1. otherwise clean Si(001) surface in its 2×1 reconstruction under −3.0% in-plane strain, reaction PH2* → PH* + H* (decomposition of an adsorbed fragment; the group's H moves to a surface Si atom that is two bonds from its site, and its P atom bonds to a surface Si atom that is two bonds from its site) at the two atoms of one dimer (Si-PH2 and Si-H), 2.22 nm² cell: transition-state theory on RPBE//r²SCAN+rVV10 (remark: r2SCAN+rVV10 missed its lab check on barriers; a bare dimer is flat rather than buckled in some state) log10(k/s⁻¹) at 400 °C 5.6, log10(k/s⁻¹) at 600 °C 7.2, log10(k/s⁻¹) at 800 °C 8.3, log10(k/s⁻¹) at 1000 °C 9.0